compound  symmetry  method  result
CaGeF6  #148  r²SCAN shifted to the HSE06 gap  refractive index in the long-wavelength limit 1.39; ε_∞ 1.94; refractive index at a wavelength of 589 nm 1.40; Δn (long-wavelength limit) 0.002; refractive-index anisotropy at 589 nm 0.002; Abbe number V_d 110
La2Cu7Al12  #147  r²SCAN  spectral extent of optical hyperbolicity 0.00 eV; average imaginary part of the interband relative permittivity (800–2500 nm) 51
Na3CrV2Se6  #12  r²SCAN shifted to the HSE06 gap  refractive index in the long-wavelength limit 3.05; ε_∞ 9.28; refractive index at a wavelength of 589 nm 2.65; Δn (long-wavelength limit) 0.792; refractive-index anisotropy at 589 nm 0.178; threshold energy for direct absorption of 1 per micrometer 1.18 eV
GaMoF6  R-3  r²SCAN+U  magnitude of the Mo quadrupole coupling constant 0.380 MHz; Mo NQR frequency ν_NQR (highest line) 0.114 MHz; main component V_zz of the EFG tensor at F 12.8 ×10²¹ V/m²; fluorine electric field gradient (EFG) asymmetry parameter 0.29
Zr3NiPt2ZnAl2  Amm2  r²SCAN  Zr 4d electron count per atom (filled states) 3.1; occupied Zr 4d band centre relative to E_F -2.61 eV; Ni 3d electron count per atom (filled states) 8.9; occupied Ni 3d band centre relative to E_F -2.17 eV; Pt 5d electron count per atom (filled states) 8.8; occupied Pt 5d band centre relative to E_F -4.22 eV
VPt9In2  #123  r²SCAN  average volume per atom 15.7 Å³ per atom
TiIr5Al4  P4/mmm  r²SCAN  elastic stiffness C11 459 GPa; elastic stiffness C12 124 GPa; elastic stiffness C13 177 GPa; elastic stiffness C33 383 GPa; elastic stiffness C44 126 GPa; elastic stiffness C66 127 GPa
La4MgAg3  #47  r²SCAN  plasma frequency ω_p 3.57 eV; rms electron group velocity at E_F 4.14 ×10⁵ m/s; ρλ 17.6 ×10⁻¹⁶ Ω m²; ω_p,min 3.22 eV; ħω_p (max) 3.88 eV; ρλ along the most favorable axis 14.8 ×10⁻¹⁶ Ω m²
VO(SO4)·3H2O  #14  HSE  theoretical minimum vertical gap between the valence and conduction bands 4.54 eV
Ba5GaRu2O11  #62  HSE  theoretical bandgap 1.97 eV
KNa2POS3  #8  r²SCAN  formation energy per atom -1.42 eV per atom
GdCoOs  #74  HSE  theoretical bandgap 0.00 eV